TaMoC2 (P-6m2), 4 + 4 superlattice by r2SCAN => density of states within about 0.4 eV of the Fermi energy 0.474 states/eV per atom
TaSe₂ (tantalum(IV) selenide) (R3̄m, No. 166) by LDA => density of states within about 0.4 eV of the Fermi energy 0.497 states/eV per atom
Sr-Ca-Pd-Ga compound SrCaPd₂Ga (P2, No. 3), 2 + 2 superlattice by PBEsol => density of states within about 0.4 eV of the Fermi energy 0.473 states/eV per atom
Mo-W-Co-Ni compound MoWCoNi (P4/mmm, No. 123), 2 + 2 superlattice by r2SCAN => density of states within about 0.4 eV of the Fermi energy 0.666 states/eV per atom, DOS spin polarization near EF 24.41 %, highest spin moment of any atom 1.368 Bohr magnetons
TiNi2Al2 (R3m) by optPBE-vdW => density of states within about 0.4 eV of the Fermi energy 0.768 states/eV per atom
Ta-Zn compound TaZn₃ (P6̄m2, No. 187) by LDA => density of states within about 0.4 eV of the Fermi energy 0.518 states/eV per atom
Nb-Ni-Pt compound Nb₂NiPt (Pmm2, No. 25), 1 + 1 superlattice by TM => density of states within about 0.4 eV of the Fermi energy 0.940 states/eV per atom
BaSrMgZnN (Pmm2, No. 25), 2 + 2 superlattice by r2SCAN => density of states within about 0.4 eV of the Fermi energy 0.621 states/eV per atom